Calculated properties

| Crystal | Space group | Case | Theory | Remark | Result |
|---|---|---|---|---|---|
| MgSe₂ | R-3m | +2.4% (0001) biaxial strain | PET-OMat-S (machine-learned potential) | - | E(ε) − E(0) 7.108 meV per atom; ⟨σ∥⟩ (tension positive) 1.771 GPa |
| YScC | P2/m | - | PBEsol | - | enthalpy of formation -0.40 eV/atom |
| Fr₂MnI₂Cl₄ | I4/mmm | +1% (001) biaxial strain | PBEsol | without LO-TO splitting | top zone-centre optical mode 339 cm⁻¹ |
| Ge₃C | R-3m | - | PET-OMat-S (machine-learned potential) | - | minimum optical phonon frequency ω_min at the Γ point (imaginary modes negative) 49.96 cm⁻¹ |